Relaxed structures from a DFT study of a Si vacancy near the interface of nitrided SiO2 on the polar faces of 4H-SiC

They can include metastable forms and reference structures, such as a clean host or a free molecule. Learned potentials proposed many of the starting structures, and made any amorphous part.

A periodic cell (C166H6N26O124Si243, charge +1, net moment 1 μB), relaxed in HSE06:
565
Lattice="10.6704 11.089 0 -11.524 11.089 0 -0.4669 -0.38 26.8402" pbc="T T T"
C -3.532 11.787 0.564
C 7.566 11.79 0.559
C 3.292 7.296 0.711
C 0.209 7.945 0.703
C 1.608 13.149 0.73
C -9.49 13.153 0.729
C 2.865 18.382 0.709
C -0.22 19.033 0.697
C -0.965 2.942 0.823
C -4.757 6.518 0.773
C -1.392 14.027 0.821
C -5.185 17.603 0.768
C 1.218 5.06 0.888
N -2.719 8.785 0.919
N 8.379 8.785 0.912
N -5.686 9.564 0.901
N 5.41 9.565 0.895
N -0.549 10.967 0.925
N 10.548 10.97 0.922
C 0.791 16.147 0.884
N -1.845 5.824 1.038
N -8.642 10.248 0.967
N 2.455 10.248 0.967
N -6.513 12.464 0.953
N 4.585 12.465 0.953
N -4.424 14.694 1
N 6.674 14.697 1.001
N -7.325 15.372 0.999
N 3.773 15.372 1.001
N -2.273 16.91 1.034
Si -6.067 7.853 1.311
Si 5.032 7.854 1.306
Si -1.047 9.286 1.322
Si -3.989 10.005 1.282
Si 7.109 10.007 1.274
Si -1.791 12.221 1.329
Si 9.307 12.223 1.326
Si -1.474 20.375 1.316
Si 0.768 3.333 1.446
Si 2.95 5.517 1.443
Si -3.047 7.076 1.429
Si 1.995 8.55 1.355
Si -6.953 10.756 1.389
Si 4.144 10.757 1.386
Si -9.942 11.413 1.377
Si 1.155 11.412 1.379
Si -4.838 12.988 1.374
Si 6.26 12.991 1.372
Si -7.76 13.677 1.384
Si 3.338 13.677 1.385
Si 0.342 14.42 1.443
Si 2.523 16.605 1.444
Si -3.474 18.163 1.421
Si 1.568 19.638 1.351
Si -2.318 4.137 1.46
Si -0.157 6.25 1.491
Si -2.745 15.222 1.456
Si -5.677 15.864 1.457
Si 5.42 15.866 1.46
Si -0.584 17.336 1.485
C -6.099 7.771 3.223
C 4.998 7.771 3.216
C 1.996 8.495 3.249
C -0.966 9.235 3.233
C -3.962 10.026 3.21
C 7.135 10.028 3.2
C -1.836 12.218 3.233
C 9.262 12.221 3.23
C 1.569 19.583 3.247
C -1.393 20.325 3.226
C 0.75 3.333 3.312
C -2.26 4.088 3.325
C 2.887 5.563 3.311
C -0.115 6.287 3.341
C -3.114 7.055 3.304
C -6.95 10.73 3.273
C 4.147 10.731 3.27
C -9.941 11.467 3.266
C 1.156 11.466 3.268
C -4.808 12.94 3.263
C 6.29 12.944 3.261
C -7.806 13.677 3.277
C 3.291 13.678 3.278
C 0.324 14.42 3.309
C -2.687 15.173 3.32
C -5.663 15.913 3.321
C 5.434 15.916 3.325
C 2.46 16.651 3.312
C -0.542 17.373 3.336
C -3.541 18.143 3.294
Si 0.305 1.603 3.897
Si 2.459 3.826 3.924
Si -0.544 4.561 3.942
Si -3.536 5.328 3.942
Si 4.589 6.06 3.916
Si 1.596 6.785 3.923
Si -1.403 7.537 3.926
Si -4.394 8.296 3.88
Si 6.705 8.297 3.869
Si -7.384 9.002 3.88
Si 3.714 9.004 3.876
Si 0.726 9.737 3.889
Si -2.253 10.482 3.865
Si 8.844 10.485 3.856
Si -5.242 11.225 3.897
Si 5.856 11.228 3.889
Si -8.232 11.955 3.906
Si 2.864 11.957 3.904
Si -0.123 12.691 3.898
Si -3.112 13.437 3.905
Si 7.986 13.44 3.904
Si -6.092 14.174 3.911
Si 5.004 14.176 3.913
Si 2.031 14.916 3.926
Si -0.971 15.646 3.936
Si -3.962 16.415 3.933
Si 4.16 17.15 3.922
Si 1.168 17.873 3.921
Si -1.829 18.625 3.915
Si 0.3 20.826 3.885
C 0.307 1.604 5.789
C 2.454 3.828 5.806
C -0.54 4.57 5.823
C -3.535 5.323 5.823
C 4.587 6.058 5.801
C 1.595 6.788 5.812
C -1.402 7.534 5.814
C -4.397 8.278 5.789
C 6.704 8.28 5.774
C -7.381 8.998 5.787
C 3.718 9 5.781
C 0.734 9.732 5.786
C -2.252 10.471 5.775
C 8.844 10.477 5.761
C -5.24 11.219 5.798
C 5.857 11.224 5.788
C -8.227 11.956 5.8
C 2.868 11.959 5.797
C -0.123 12.692 5.789
C -3.106 13.433 5.797
C 7.993 13.439 5.796
C -6.086 14.175 5.798
C 5.009 14.179 5.802
C 2.024 14.919 5.809
C -0.969 15.652 5.815
C -3.96 16.409 5.812
C 4.158 17.148 5.809
C 1.167 17.875 5.811
C -1.828 18.622 5.8
C 0.307 20.821 5.782
Si 0.743 3.331 6.414
Si -2.257 4.083 6.415
Si 2.884 5.555 6.413
Si -0.117 6.307 6.427
Si -3.112 7.048 6.433
Si -6.098 7.778 6.427
Si 5.005 7.78 6.412
Si 2.016 8.51 6.425
Si -0.967 9.251 6.429
Si -3.959 9.991 6.42
Si 7.137 9.995 6.404
Si -6.949 10.722 6.419
Si 4.149 10.727 6.41
Si -9.936 11.453 6.402
Si 1.159 11.456 6.4
Si -1.828 12.193 6.402
Si 9.27 12.195 6.396
Si -4.811 12.941 6.422
Si 6.287 12.946 6.417
Si -7.789 13.682 6.414
Si 3.303 13.685 6.416
Si 0.315 14.418 6.417
Si -2.685 15.167 6.41
Si -5.665 15.905 6.42
Si 5.429 15.908 6.43
Si 2.454 16.646 6.423
Si -0.548 17.387 6.415
Si -3.536 18.135 6.416
Si 1.587 19.596 6.428
Si -1.399 20.342 6.413
C -1.4 1.099 8.277
C 0.744 3.332 8.3
C -2.26 4.09 8.289
C -5.246 4.815 8.321
C 2.886 5.551 8.291
C -0.116 6.317 8.315
C -3.105 7.044 8.331
C -6.098 7.77 8.32
C 5.009 7.77 8.3
C -9.085 8.503 8.327
C 2.026 8.509 8.324
C -0.956 9.25 8.334
C -3.957 9.984 8.318
C 7.137 9.99 8.298
C -6.949 10.717 8.318
C 4.15 10.726 8.306
C -9.932 11.446 8.284
C 1.161 11.447 8.279
C -1.828 12.185 8.282
C -4.811 12.942 8.312
C 6.289 12.95 8.306
C -7.783 13.684 8.295
C 3.306 13.686 8.297
C 0.316 14.415 8.302
C -2.691 15.171 8.283
C -5.668 15.899 8.308
C 2.456 16.643 8.304
C -0.551 17.39 8.293
C -3.53 18.128 8.307
C -1.397 20.343 8.308
Si -0.999 2.832 8.864
Si -3.959 3.59 8.935
Si 1.175 5.089 8.888
Si -1.816 5.805 8.939
Si -4.818 6.54 8.95
Si 3.307 7.267 8.931
Si 5.43 9.49 8.929
Si 2.439 10.238 8.94
Si -11.634 10.976 8.932
Si -0.535 10.98 8.939
Si -3.531 11.71 8.938
Si 7.566 11.713 8.928
Si -6.519 12.445 8.938
Si 4.579 12.457 8.926
Si -9.481 13.159 8.885
Si 1.61 13.152 8.898
Si -1.426 13.919 8.867
Si -4.385 14.672 8.933
Si -7.37 15.407 8.941
Si 0.742 16.174 8.896
Si -2.247 16.886 8.93
Si -5.234 17.623 8.924
Si -3.104 19.855 8.933
Si -7.804 7.269 8.96
Si 0.333 8.029 8.989
Si -2.664 8.769 8.96
Si -5.667 9.485 8.951
Si -8.66 10.226 8.955
Si 3.719 15.405 8.955
Si -0.129 19.102 8.952
C -1.009 2.83 10.715
C -9.474 13.147 10.749
C -1.439 13.915 10.716
C -3.95 3.596 10.831
C 1.177 5.099 10.757
C -1.801 5.808 10.844
C -4.813 6.535 10.846
C 3.324 7.239 10.822
C 5.418 9.476 10.828
C 2.441 10.248 10.841
C -11.629 10.985 10.839
C -0.536 10.99 10.842
C -3.534 11.714 10.835
C 7.563 11.717 10.826
C -6.528 12.443 10.835
C 4.577 12.467 10.815
C 1.611 13.124 10.768
C -4.381 14.674 10.829
C 0.741 16.178 10.76
C -2.242 16.879 10.832
C -5.217 17.61 10.814
C -3.105 19.862 10.827
C -7.814 7.255 10.868
C -2.645 8.778 10.865
C -5.672 9.471 10.852
C -8.668 10.217 10.868
C -7.368 15.406 10.857
C 3.717 15.397 10.867
C -0.144 19.096 10.861
C 0.366 8.035 10.955
Si 0.735 3.322 11.134
Si 0.304 14.404 11.152
Si -1.389 1.134 11.427
Si -2.226 4.065 11.427
Si -3.096 7.047 11.434
Si 5.028 7.718 11.436
Si 7.12 9.992 11.44
Si 4.153 10.752 11.417
Si -1.819 12.231 11.438
Si -4.822 12.953 11.439
Si 6.276 12.959 11.431
Si -2.655 15.145 11.434
Si -3.518 18.127 11.425
Si -5.236 4.809 11.476
Si 2.857 5.535 11.456
Si -0.092 6.282 11.485
Si -6.109 7.739 11.494
Si -9.11 8.481 11.486
Si 2.144 8.522 11.529
Si -0.931 9.298 11.517
Si -3.967 9.993 11.459
Si -6.951 10.713 11.46
Si 1.144 11.442 11.53
Si -9.931 11.471 11.496
Si -7.813 13.676 11.45
Si 3.265 13.664 11.47
Si -5.646 15.9 11.469
Si 2.417 16.613 11.496
Si -0.542 17.352 11.49
Si -1.403 20.361 11.472
C 0.723 3.311 12.864
C 0.296 14.379 12.877
C -1.384 1.162 13.329
C -3.085 7.069 13.293
C 4.967 7.69 13.348
C -3.992 10.005 13.345
C 7.091 9.999 13.326
C 4.108 10.697 13.296
C -1.823 12.266 13.336
C -4.851 12.97 13.309
C 6.234 12.954 13.3
C -3.531 18.144 13.29
C -2.212 4.045 13.354
C -5.211 4.806 13.387
C 2.84 5.49 13.42
C -0.136 6.258 13.442
C -6.131 7.706 13.414
C -9.132 8.469 13.37
C -6.963 10.7 13.352
C 3.204 13.624 13.384
C -7.834 13.688 13.365
C -2.627 15.134 13.352
C -5.617 15.913 13.388
C 2.389 16.563 13.434
C -0.558 17.326 13.443
C -1.419 20.395 13.382
C -0.893 9.404 13.452
C -9.936 11.494 13.491
Si 3.587 8.928 13.572
C 1.03 11.324 13.605
Si 0.342 1.808 13.88
Si -2.718 2.341 13.912
Si 2.207 3.668 13.874
Si -0.41 4.326 13.89
Si -3.457 5.332 13.912
Si 6.679 8.257 13.943
Si -7.417 8.968 13.928
Si 8.785 10.54 13.938
Si -2.313 10.577 13.948
Si -5.277 11.248 13.947
Si 5.796 11.225 13.933
Si -0.105 12.905 13.921
Si -3.134 13.451 13.925
Si 1.766 14.792 13.894
Si -0.808 15.454 13.897
Si -3.855 16.42 13.916
Si 4.576 5.963 14.049
Si -1.415 7.634 13.96
Si -4.406 8.26 13.967
Si 2.829 11.87 14.034
Si -8.191 11.959 14.003
Si -6.101 14.214 13.99
Si 4.957 14.179 13.989
Si -1.851 18.664 13.952
Si -6.556 5.944 14.053
Si -10.384 9.725 14.066
Si 1.137 17.805 14.087
Si 1.475 6.33 14.245
C 0.346 10.001 14.16
O 3.063 8.796 15.09
C 0.724 3.297 15.184
C 0.282 14.375 15.192
H 6.661 8.241 15.423
H -4.401 8.253 15.446
O -2.735 2.187 15.546
O -3.21 5.455 15.531
O -7.613 8.936 15.55
O -3.56 16.541 15.527
N -1.708 7.806 15.648
N 0.5 9.527 15.553
O -2.553 10.742 15.588
O 8.522 10.736 15.567
O 3.192 11.976 15.64
O -7.89 12.065 15.623
O -3.148 13.279 15.565
O 4.536 5.683 15.686
N -5.235 11.507 15.688
N 5.844 11.485 15.676
N -6.161 14.202 15.749
N 4.904 14.168 15.749
O 4.125 16.752 15.692
N -2.023 18.863 15.663
N 0.31 20.506 15.807
N 1.522 6.778 15.873
N 1.212 17.879 15.863
Si 1.864 8.526 16.105
Si -3.618 11.85 16.199
Si 7.466 11.841 16.174
H 0.714 3.277 16.272
Si -8.966 8.432 16.29
Si 4.592 12.529 16.292
Si -6.477 12.563 16.291
H 0.26 14.357 16.279
Si -2.231 6.369 16.424
Si -2.516 17.397 16.42
Si -0.788 8.902 16.596
O -0.855 5.522 16.745
Si -6.511 15.596 16.735
Si 4.571 15.571 16.733
O -1.143 16.525 16.674
Si -1.045 19.859 16.691
Si 0.479 6.338 17.198
Si 0.191 17.342 17.178
O 0.048 7.867 17.568
O 2.481 8.75 17.561
O -4.989 5.162 17.716
O -2.983 6.856 17.732
O 7.468 11.985 17.746
O -5.402 16.289 17.699
O -0.402 18.766 17.712
O -8.515 8.432 17.818
O -1.414 9.754 17.814
O -3.632 11.951 17.775
O -7.6 15.034 17.838
O 3.481 15.026 17.837
O -3.257 17.818 17.758
O -1.732 20.794 17.813
O -6.634 12.617 17.904
O 4.424 12.598 17.904
Si -4.287 6.358 18.54
Si -4.62 17.442 18.518
O 1.06 5.742 18.589
O 0.725 16.749 18.611
O -5.238 7.65 18.737
O 6.041 7.712 18.654
O 0.246 0.695 18.824
O -0.168 11.764 18.8
Si -7.539 13.684 18.755
Si 3.542 13.685 18.757
O -9.028 13.094 18.943
O 2.039 13.143 18.968
Si 2.434 8.957 19.167
Si -1.115 10.51 19.214
Si 10.003 10.492 19.204
Si 7.186 11.495 19.249
Si -8.669 8.875 19.349
O -5.079 10.321 19.318
O -9.077 10.438 19.335
O 6.01 10.376 19.274
Si -3.931 11.469 19.279
O 2.082 10.511 19.386
Si -9.831 11.854 19.554
Si 1.257 11.888 19.567
O 3.922 8.754 19.723
Si 5.521 8.869 19.66
O 8.551 10.832 19.745
Si -5.615 8.843 19.767
O -2.54 10.877 19.805
O -3.666 5.828 19.922
O 1.416 7.92 19.908
O -4.092 16.906 19.938
Si 0.649 6.477 20.018
O -7.203 8.827 20.012
Si 0.243 17.469 20.027
O -0.985 6.292 20.119
O -4.161 12.815 20.132
O 6.998 12.844 20.11
O -1.391 17.286 20.12
O 0.969 18.94 20.075
O -6.926 13.878 20.225
O 4.179 13.867 20.22
O -0.386 9.844 20.538
O -0.818 20.938 20.552
Si -2.724 16.582 20.746
O -2.172 3.921 20.849
Si -2.306 5.549 20.752
O -2.615 14.953 20.82
O 6.085 8.519 21.122
O -4.931 8.46 21.17
O -10.119 11.981 21.155
O 0.929 12.005 21.16
Si -3.182 2.731 21.317
Si -3.629 13.788 21.325
O 1.187 5.811 21.386
O 0.758 16.771 21.398
Si -6.406 13.704 21.744
Si 4.699 13.711 21.74
Si -10.904 10.711 21.823
Si 0.188 10.705 21.819
O -4.99 14.479 21.884
O 6.112 14.496 21.861
O 7.588 10.426 22.127
O -2.542 6.146 22.221
O -3.518 10.413 22.161
O -6.088 12.171 22.179
O 5.033 12.182 22.179
O -2.954 17.15 22.229
O -2.471 1.85 22.476
Si -4.516 9.209 22.523
Si 6.577 9.224 22.472
O -2.9 12.917 22.482
O -0.595 0.077 22.757
O -9.852 9.954 22.796
O 1.257 9.955 22.78
O -1.026 11.129 22.767
O -7.537 14.215 22.757
O 3.568 14.22 22.756
Si 1.293 5.831 22.998
Si -2.579 11.414 22.997
Si 8.516 11.43 22.978
Si 0.861 16.876 23.004
O 7.335 8.139 23.346
O -5.789 9.827 23.289
O 5.337 9.838 23.297
O 1.84 4.397 23.461
Si -3.373 6.613 23.505
O 2.344 6.951 23.474
O -3.775 8.16 23.454
O 1.413 15.464 23.525
Si -3.797 17.685 23.476
O 1.906 18.014 23.464
Si -6.248 11.343 23.561
Si 4.86 11.351 23.558
O -4.697 5.705 23.695
O -5.132 16.796 23.69
O -0.092 6.132 23.757
O -0.524 17.202 23.756
O -7.809 11.329 23.886
O 3.294 11.332 23.859
Si 3.169 3.689 24.017
Si 2.76 14.761 24.035
Si 2.031 10.387 24.145
Si -9.072 10.379 24.158
O 8.159 11.113 24.542
O -2.924 11.104 24.564
O -6.518 7.325 24.688
O 4.591 7.339 24.705
O 4.168 4.714 24.767
Si -5.81 5.873 24.844
Si 5.283 5.877 24.84
O -2.454 6.546 24.81
Si -8.112 7.538 24.799
Si 2.997 7.557 24.81
O -5.391 11.971 24.804
O 5.698 11.985 24.811
O 3.766 15.781 24.784
O -2.887 17.66 24.793
O -8.545 9.07 24.917
O 2.565 9.089 24.919
Si -0.971 6.058 25.115
O -10.017 11.244 25.134
O 1.08 11.246 25.119
O 2.22 13.643 25.073
O -8.91 13.67 25.057
Si -1.411 17.149 25.107
O -0.058 2.174 25.233
O -0.472 13.279 25.233
O -2.82 2.368 25.369
O -3.246 13.45 25.37
O -1.12 4.479 25.488
Si -3.925 11.956 25.527
Si 7.17 11.962 25.521
O -1.572 15.572 25.488
Si 1.422 1.673 25.69
Si 1.002 12.76 25.691
Si -1.364 2.92 25.846
Si -1.791 14.01 25.844
O 2.539 6.748 26.146
O 2.115 17.823 26.145
O -0.73 18.23 26.145
O -4.996 5.882 26.231
O -0.297 7.143 26.151
O -5.427 16.953 26.228
H 0.785 4.686 26.639
H 0.361 15.774 26.634
